According to r2SCAN molecular dynamics, one impact of a neutral 25 eV Ne atom on bare W(110) (incident along the normal, on a line that passes 0.87 Å from W at the top and 0.84 Å from W 2.1 Å below the top, slab at 0 K) (remark: one trajectory, not a mean) has an exit energy of the reflected Ne of 18.88 eV, a percentage of initial kinetic energy retained by the reflected neon of 75.5 %, an angle of emergence of the backscattered Ne from the normal of 46 ° and a change in flight direction of the Ne projectile on reflection of 134 °.